Relaxed structures from a DFT study of F on O's site next to Si on Hf's site in HfO2 (P21/c); on the O site with 3 Hf at a mean 2.08 Å

They can include metastable forms, forms that only their symmetry keeps from distorting, and reference structures, such as a clean host or a free molecule. Many lattices were held, and may come from another functional. Learned potentials proposed many of the starting structures, and made any amorphous part.

A supercell with the defect (1 F, 47 Hf, 95 O and 1 Si atoms, net moment 1 μB), relaxed in HSE06:
144
Lattice="-4.2489 10.3633 -5.2169 4.2489 10.3633 5.2169 11.0918 -5.1816 -5.2374" pbc="T T T"
Si 7.88 5.02 -8.443
O 6.039 6.581 -7.821
O 6.788 3.903 -7.729
O 6.692 9.041 -7.741
O 8.421 5.947 -7.099
O 8.489 0.882 -7.048
O 3.326 6.024 -6.999
O 8.49 11.231 -7.047
Hf 5.091 10.125 -6.775
Hf 5.068 5.014 -6.745
Hf 7.323 2.349 -6.278
Hf 7.259 7.547 -6.33
Hf 2.186 7.564 -6.302
O 9.031 8.591 -6.075
O 8.992 -1.679 -6.017
O 3.914 3.457 -6.022
O 9.034 3.472 -6.006
O 3.905 8.637 -6.018
O -1.212 8.652 -6.003
O 10.788 -3.785 -5.496
O 10.854 1.258 -5.351
O 5.75 1.243 -5.336
O 5.72 6.429 -5.279
O 10.855 6.425 -5.348
O 0.612 6.45 -5.331
O 0.62 11.633 -5.335
O 5.735 11.607 -5.347
O 10.843 11.577 -5.343
O 6.223 3.921 -5.129
O 1.091 9.113 -5.1
O 6.224 9.085 -5.133
O 8.062 6.859 -4.474
O 8.056 12.071 -4.454
O 8.063 1.701 -4.425
O 2.921 6.909 -4.408
F -2.119 12.145 -4.42
O 2.925 12.088 -4.425
Hf -0.475 7.961 -4.15
Hf 9.753 7.976 -4.161
Hf 9.769 13.191 -4.199
Hf 9.822 -2.454 -4.148
Hf 4.652 2.801 -4.15
Hf 9.775 2.807 -4.134
Hf 4.646 7.984 -4.134
Hf -0.376 13.226 -4.14
Hf 4.651 13.17 -4.147
Hf 6.893 0.186 -3.695
Hf 11.991 0.208 -3.718
Hf 1.761 5.397 -3.699
Hf 6.869 5.391 -3.694
Hf 12.01 5.399 -3.683
Hf 1.758 10.584 -3.703
Hf 6.873 10.582 -3.72
Hf 11.974 10.578 -3.708
Hf 6.881 15.752 -3.701
O 8.605 -0.901 -3.416
O 3.474 4.304 -3.411
O 8.582 4.296 -3.412
O 3.464 9.495 -3.418
O 8.587 9.484 -3.44
O 3.482 14.681 -3.423
O 8.616 14.662 -3.386
O -1.729 9.43 -3.336
O 5.319 1.328 -2.73
O 10.428 1.329 -2.74
O 0.198 6.513 -2.728
O 5.302 6.518 -2.709
O 10.418 6.522 -2.741
O 0.166 11.7 -2.728
O 5.305 11.694 -2.745
O 10.429 11.752 -2.725
O 5.312 16.88 -2.734
O 5.786 -1.337 -2.497
O 0.663 3.838 -2.506
O 5.785 3.844 -2.504
O 10.893 3.848 -2.513
O 0.633 9.034 -2.501
O 5.78 9.03 -2.517
O 10.891 9.045 -2.511
O 0.691 14.216 -2.506
O 5.784 14.205 -2.509
O 2.5 0.884 -1.801
O 7.627 0.862 -1.818
O 2.499 6.044 -1.809
O 7.624 6.067 -1.827
O 12.728 6.062 -1.828
O 2.484 11.229 -1.815
O 7.618 11.239 -1.841
O 2.51 16.427 -1.817
Hf 4.205 -0.21 -1.531
Hf -0.906 4.956 -1.513
Hf 4.214 4.961 -1.528
Hf 9.336 4.971 -1.538
Hf -0.835 10.132 -1.472
Hf 4.218 10.152 -1.539
Hf 9.33 10.151 -1.544
Hf -0.903 15.315 -1.525
Hf 4.217 15.337 -1.541
Hf 1.282 2.38 -1.13
Hf 6.454 2.366 -1.108
Hf 11.552 2.368 -1.102
Hf 1.334 7.543 -1.082
Hf 6.436 7.561 -1.094
Hf 11.567 7.563 -1.089
Hf 1.329 12.742 -1.081
Hf 6.451 12.741 -1.1
Hf 1.296 17.948 -1.075
O 3.05 3.462 -0.784
O 8.161 3.46 -0.816
O 13.214 3.504 -0.815
O 3.039 8.649 -0.809
O 8.153 8.658 -0.814
O 3.042 13.826 -0.817
O 4.877 6.441 -0.11
O 9.989 6.436 -0.123
O 4.879 11.625 -0.143
O 0.189 19.39 0.044
O 0.27 3.932 0.108
O 5.378 3.938 0.109
O 10.464 3.922 0.106
O 0.258 9.103 0.121
O 5.352 9.112 0.092
O 10.462 9.101 0.105
O 0.234 14.266 0.113
O 5.351 14.297 0.102
O 2.074 6.902 0.795
O 7.191 6.912 0.784
O 12.302 6.882 0.79
O 2.073 12.082 0.79
O 7.191 12.076 0.784
O 2.066 17.252 0.796
Hf 3.786 7.999 1.084
Hf 8.908 7.991 1.072
Hf 3.785 13.173 1.064
Hf 6.025 5.43 1.532
Hf 6.012 10.574 1.507
O 2.63 4.302 1.796
O 2.622 9.493 1.824
O 7.73 9.491 1.808
O 2.606 14.67 1.806
O 4.466 11.697 2.441
O 4.437 6.526 2.502
O 4.941 9.043 2.696
Hf 3.391 10.168 3.734
